Calculated properties

ZnIn2GeN4 in I-42m
functional: r2SCAN
isochoric specific heat at 298 K: 0.352 J/(g K)